DFT results

According to HSE06 on r2SCAN geometries, an In atom (bonded to 6 O; 3.85 Å from the defect) at an O vacancy with one H 2.6 Å away (charge -1; as H on metal; the missing O was bonded to 2 In and 2 Zn; the metals nearest to the vacant site are Zn at 1.6 Å, In at 1.9 Å, In at 2.1 Å, Zn at 2.5 Å and Zn at 3.5 Å) in amorphous mixed oxide of indium, gallium and zinc in the atomic proportions 2:1:1 (remark: such values missed their lab check, which had only other elements; a learned potential made the glass; metals trap two of the electrons, and in HSE06 such forms are almost never as stable as charge +1) has a C_Q(¹¹⁵In) of -94 MHz.
At the DFT-HSE06 level, Al₂O₃/In₀.₅Ga₀.₅As(110) interface with a nearby indium vacancy (7.0 Å into the In0.5Ga0.5As from interface 2, the lower (110) face of In0.5Ga0.5As against Al2O3, at a site bonded to 4 As) (remark: one site in one model; a metastable level; this method missed its lab check) shows an optical (vertical) defect level for charge 0 → -1, referenced to the valence band edge of In₀.₅Ga₀.₅As of 0.58 eV, a reorganisation energy released in charge state -1 after vertical charge transition from 0 of 0.30 eV, an optical (vertical) defect level for charge -1 → 0, referenced to the valence band edge of In₀.₅Ga₀.₅As of 0.08 eV, a reorganisation energy released in charge state 0 after vertical charge transition from -1 of 0.19 eV and a total mass-weighted displacement, 0/-1 of 4.2 amu^½ Å.